LuH2O2Cl (P2_1/m, No. 11), V(Lu)^{×} defect, 24 atoms/cell; TM; net spin moment of the cell: 3 μB; largest spin moment on one atom: 0.941 μB
SrClBr (P4/nmm), neutral Cl vacancy, 24-atom cell; r2SCAN; net spin moment of the cell: 1 μB; largest spin moment on one atom: 0.034 μB
Cd6SSeTe4 (P3m1), Sb substituting for Te (site 3 of 4), 1 in 12; PBEsol (remark: doubtful: the moment doesn't fit the electron count, so bands are partly filled on this k-mesh); net spin moment of the cell: 0.544 μB; largest spin moment on one atom: 0.097 μB
ScSnF5 (C2/c), neutral F vacancy (next to 1 Sc and 1 Sn), 28-atom cell; PBEsol; net spin moment of the cell: 1 μB; largest spin moment on one atom: 0.123 μB
lanthanum orthotantalate (Cmc2_1, No. 36), Ba(La) defect, 1 in every 4 substituted; LAK; net spin moment of the cell: 1 μB; largest spin moment on one atom: 0.446 μB
BiNaK2 (P6_3/mmc, No. 194), V(K)^{×} defect, 32 atoms/cell; r2SCAN (remark: doubtful: the moment doesn't fit the electron count, so bands are partly filled on this k-mesh); net spin moment of the cell: 0.615 μB; largest spin moment on one atom: 0.104 μB
stibioclaudetite (SbAsO3), Pb(Sb) defect, 1 in every 8 substituted; rVV10; net spin moment of the cell: 1 μB; largest spin moment on one atom: 0.136 μB
Ni2MgO4 (Cmcm, No. 63), Co(Ni) defect, 1 in every 12 substituted; HSEsol; net spin moment of the cell: 11 μB; largest spin moment on one atom: 1.498 μB
ferrous sulphate (Pmn2_1, No. 31), V(O)^{×} defect (site 2 of 3), 24 atoms/cell; r2SCAN+rVV10 (remark: not the ground state); net spin moment of the cell: 16 μB; largest spin moment on one atom: 3.601 μB
cubic aluminium nitride (F-43m, No. 216), Co(Al) defect, 12.5% Co doping; LDA; net spin moment of the cell: 3.968 μB; largest spin moment on one atom: 2.511 μB
In2MnGeO6 (R3, No. 146), Sb(Mn) defect, 1 in every 4 substituted; r2SCAN (remark: doubtful: the moment doesn't fit the electron count, so bands are partly filled on this k-mesh); net spin moment of the cell: 15.01 μB; largest spin moment on one atom: 4.293 μB
silicon(IV) sulfide (P2_1/c, No. 14), Zn(Si) defect, 1 in every 12 substituted; mTASK; net spin moment of the cell: 2 μB; largest spin moment on one atom: 0.325 μB
Mo3Ni2O8 (P6_3mc, No. 186), Si(O) defect (next to 2 Mo and 2 Ni), 1 in every 16 substituted; r2SCAN+rVV10; net spin moment of the cell: 8 μB; largest spin moment on one atom: 1.681 μB
FeInBi2O6 (R3, No. 146), V(Bi)^{×} defect (site 1 of 2), 30 atoms/cell; OFR2; net spin moment of the cell: 12 μB; largest spin moment on one atom: 3.893 μB
Ga2AuRh4Fe (P4/mmm, No. 123), Rh(Ga)^{×} defect (next to 4 Fe and 8 Rh), 32 atoms/cell; r2SCAN-L (remark: doubtful); net spin moment of the cell: 17.99 μB
thortveitite-type In2Ge2O7 (C2/m), Pt substituting for In, 1 in 6; PBEsol; net spin moment of the cell: 1 μB; largest spin moment on one atom: 0.506 μB
VCsN2 (Fd-3m, No. 227), Va(V)^{×} defect, 32 atoms/cell; r2SCAN; net spin moment of the cell: 5 μB; largest spin moment on one atom: 0.443 μB
GeAs2Te4 (R-3m, No. 166), W(Ge) defect, 1 in every 4 substituted; r2SCAN+SOC (remark: doubtful: the moment doesn't fit the electron count, so bands are partly filled on this k-mesh); net spin moment of the cell: 3.249 μB; largest spin moment on one atom: 1.902 μB; largest orbital moment on one atom, in size: 0.080 μB
Ga7P3As2Sb2 (Cm, No. 8), V(P)^{×} defect (site 2 of 3), 42 atoms/cell; SOGGA (remark: doubtful: the moment doesn't fit the electron count, so bands are partly filled on this k-mesh); net spin moment of the cell: 0.532 μB; largest spin moment on one atom: 0.037 μB
2H delafossite CuYO2, W(Cu) defect, 1 in every 8 substituted; AM05; net spin moment of the cell: 1 μB; largest spin moment on one atom: 0.815 μB
CoLaN3 (C2/m, No. 12), V(Co)^{×} defect, 30 atoms/cell; PBEsol; net spin moment of the cell: 1 μB; largest spin moment on one atom: 0.742 μB
cooperite (platinum monosulfide), Ag(Pt) defect, 1 in every 16 substituted; r2SCAN (remark: doubtful: the moment doesn't fit the electron count, so bands are partly filled on this k-mesh); net spin moment of the cell: 0.777 μB; largest spin moment on one atom: 0.165 μB
rhombohedral lanthanum gallium oxide (R-3c, No. 167), W(La) defect, 1 in every 6 substituted; r2SCAN; net spin moment of the cell: 3 μB
palmierite-type strontium orthovanadate, Zn(V) defect, 1 in every 4 substituted; SCAN+rVV10; net spin moment of the cell: 3 μB; largest spin moment on one atom: 0.607 μB
β-gallium monosulfide (P6_3/mmc, No. 194), In(S) defect, 1 in every 16 substituted; HSE06+D3(BJ) (remark: doubtful); net spin moment of the cell: 0.500 μB; largest spin moment on one atom: 0.045 μB
FeCsF4 (P4/nmm, No. 129), Ba(Cs) defect (site 2 of 2), 1 in every 4 substituted; PBEsol+SOC (remark: not the ground state); net spin moment of the cell: 18.99 μB; largest spin moment on one atom: 4.063 μB; largest orbital moment on one atom, in size: 0.049 μB
Mg3V2O8 (Cmce), Pt substituting for V, 1 in 4; PBEsol (remark: doubtful: the cell isn't fully relaxed); net spin moment of the cell: 1 μB; largest spin moment on one atom: 0.325 μB
SnMnY2O6 (R3, No. 146), H(i)^{×} defect, 40 atoms/cell; PBEsol; net spin moment of the cell: 19 μB; largest spin moment on one atom: 4.141 μB
ordered Mg0.5Cd0.5S0.5Te0.5 (P3m1, No. 156), Sb(Te) defect (site 1 of 3), 1 in every 12 substituted; PBEsol (remark: doubtful: the moment doesn't fit the electron count, so bands are partly filled on this k-mesh); net spin moment of the cell: 0.556 μB; largest spin moment on one atom: 0.146 μB
ordered In0.75Al0.25P0.625As0.375 (P1, No. 1), Fe(Al) defect (next to 2 As and 2 P), 1 in every 4 substituted; PBEsol (remark: doubtful: the moment doesn't fit the electron count, so bands are partly filled on this k-mesh); net spin moment of the cell: 4.709 μB; largest spin moment on one atom: 3.208 μB
ordered AlAs0.25Sb0.75 (I-42m, No. 121), V(Sb)^{×} defect (site 3 of 3), 32 atoms/cell; optB86b-vdW (remark: doubtful); net spin moment of the cell: 0.334 μB; largest spin moment on one atom: 0.027 μB
L12 Ni3Mn, Nb(Ni) defect, 1 in every 24 substituted; r2SCAN (remark: doubtful); net spin moment of the cell: 42.94 μB